Computed values

compound; symmetry; system; functional; remark; result
Sn2AuAgSc2S8; Imm2; -; SOGGA11; doubtful: the gap is so narrow that the bands may be inverted; mh* (harmonic average over directions) 0.595 m0
In2Mg4AsPN8; Pm; -; r²SCAN+D4; doubtful; mh* (harmonic average over directions) 1.590 m0
PdRb2F3Br; Amm2; -; vdW-DF-C09; doubtful; mh* (harmonic average over directions) 2.279 m0
ordered Zn0.4Cd0.6S0.2Te0.8; P1; -; r2SCAN meta-GGA; -; mh* (harmonic average over directions) 0.242 m0
alpha-MgCl2; R-3m; sheet, 1 layer; PBEsol+D3; -; mh* (harmonic average over directions) 0.901 m0
Be2SrP2; I4/mmm; -; DFT-LDA; -; mh* (harmonic average over directions) 0.191 m0
In2Lu6S7O5; P1; -; GGA-PBEsol; doubtful; mh* (harmonic average over directions) 1.091 m0
Al2Se5; C2/m; -; rVV10; -; "mh* (harmonic average over directions) 0.816 m0; Voigt–Reuss–Hill shear modulus 13.73 GPa; modulus of elasticity (Hill average) 34.41 GPa; Poisson's ratio (Voigt–Reuss–Hill average) 0.253"
SrS2O6; R3; -; TASK; doubtful; mh* (harmonic average over directions) 2.839 m0
CdCu2SiS2Se2; P1; -; GGA-PBEsol; doubtful: it relaxed to a cell whose proportions differ from the given one's by over 8%; mh* (harmonic average over directions) 0.317 m0
Ge2AlTaO6; R3; -; LDA (VWN); -; mh* (harmonic average over directions) 0.592 m0
Cs2TiF4Cl2; C2/m; -; r2SCAN meta-GGA; doubtful; mh* (harmonic average over directions) 3.839 m0